With r2SCAN+U+rVV10, we obtain for Rb2Cu3NpF12 (space group C2) an electric field gradient Vzz at Rb of -1.42 ×10²¹ V/m², a Rb quadrupolar asymmetry parameter ηQ of 0.08, a Rb quadrupolar coupling magnitude of 4.60 MHz and a highest NQR transition frequency for Rb of 2.30 MHz. With DFT (r2SCAN), we obtain for SrCa2Al2Ge2 (space group Immm) an electric field gradient Vzz at Ge of 0.79 ×10²¹ V/m², a Ge quadrupolar asymmetry parameter ηQ of 0.03, a Ge quadrupolar coupling magnitude of 3.74 MHz and a highest NQR transition frequency for Ge of 0.623 MHz. Calculations on Y5Si2Bi2 (space group Cmce) with r2SCAN+rVV10 yield an electric field gradient Vzz at Si of 2.22 ×10²¹ V/m², a Si quadrupolar asymmetry parameter ηQ of 0.21, an electric field gradient Vzz at Bi of -8.72 ×10²¹ V/m², a Bi quadrupolar asymmetry parameter ηQ of 0.94, a Bi quadrupolar coupling magnitude of 89.0 MHz and a highest NQR transition frequency for Bi of 13.7 MHz. With DFT (r2SCAN), we obtain for TaCu2Zn (space group P4mm) an electric field gradient Vzz at Ta of 16.4 ×10²¹ V/m², a Ta quadrupolar asymmetry parameter ηQ of 0.00, a Ta quadrupolar coupling magnitude of 1259 MHz, a highest NQR transition frequency for Ta of 270 MHz, an electric field gradient Vzz at Zn of -1.77 ×10²¹ V/m² and a Zn quadrupolar asymmetry parameter ηQ of 0.00. Calculations on Ca2ZnO3 (space group Immm) with DFT (r2SCAN) yield an electric field gradient Vzz at Ca of -0.48 ×10²¹ V/m², a Ca quadrupolar asymmetry parameter ηQ of 0.51, a Ca quadrupolar coupling magnitude of 0.472 MHz, a highest NQR transition frequency for Ca of 0.099 MHz, an electric field gradient Vzz at Zn of 3.86 ×10²¹ V/m² and a Zn quadrupolar asymmetry parameter ηQ of 0.49. With DFT (r2SCAN), we obtain for Rh5Zn2Sn (space group I4/mmm) an electric field gradient Vzz at Zn of -0.27 ×10²¹ V/m², a Zn quadrupolar asymmetry parameter ηQ of 0.00, a Zn quadrupolar coupling magnitude of 0.805 MHz, a highest NQR transition frequency for Zn of 0.242 MHz, an electric field gradient Vzz at Sn of -2.35 ×10²¹ V/m² and a Sn quadrupolar asymmetry parameter ηQ of 0.00. Calculations on FePdSbO6 (space group P-31c) with r2SCAN+U yield an electric field gradient Vzz at Fe of -0.45 ×10²¹ V/m², a Fe quadrupolar asymmetry parameter ηQ of 0.00, an electric field gradient Vzz at Sb of 5.36 ×10²¹ V/m², a Sb quadrupolar asymmetry parameter ηQ of 0.00, a Sb quadrupolar coupling magnitude of 70.3 MHz and a highest NQR transition frequency for Sb of 21.1 MHz. Calculations on Ni2RhZn (space group Cmmm) with DFT (r2SCAN) yield an electric field gradient Vzz at Zn of 3.45 ×10²¹ V/m², a Zn quadrupolar asymmetry parameter ηQ of 0.89, a Zn quadrupolar coupling magnitude of 10.2 MHz and a highest NQR transition frequency for Zn of 2.74 MHz.